Computed values

HSE06 predicts that the (1 1 0) tetragonal ordered InP0.5As0.5 surface in P4/mmm, #123 (11.1 Å film) (remark: doubtful) has a DOS near EF (about ±0.2 eV) of 0.534 states/eV per atom.

HSEsol gives the (10-10) trigonal PdNiIn3 surface in P-3m1, #164 (11.5 Å film) (remark: doubtful: it includes the strain energy of another functional's geometry) a surface energy per unit area of 1.43 J m-2.

rVV10 gives phosphorus substituting for sulfur in monoclinic In3Se2S in C2/m, #12 (1 in 6) (remark: doubtful: the cells may differ in a second way, such as a distortion that only some of them made, so their differences needn't come from the stated change) an energy of substitution of 1.96 eV.

HSEsol gives a neutral N vacancy in Ca3GeN in Pm-3m (35-atom cell) a DOS near EF (about ±0.4 eV) of 0.503 states/eV per atom.